BeCuO2 (P-4m2) by r²SCAN+U → shear modulus 54 GPa, Young's modulus 149 GPa
CrTaC (P4/nmm) by r²SCAN → volume 12 Å³ per atom